DFT results

- fluorine substituting for oxygen in amorphous InGaZnO4 generated with a cooling rate of 3 K/ps, at an O site originally bonded to Ga at 1.87 Å, Zn at 2.06 Å, In at 2.12 Å: HSE06 (relaxed in HSE06) (remark: a learned potential made the glass; not checked against measurements; one site in one model; includes a lasting rearrangement of the glass) reaction energy of filling the O vacancy (negative if favourable) (from ½F2, charge 0 when empty and +1 when filled, Fermi level at the conduction band minimum) -4.50 eV, reaction energy of filling the O vacancy (negative if favourable) (from ½F2, charge +2 when empty and +1 when filled, Fermi level at the conduction band minimum) -4.74 eV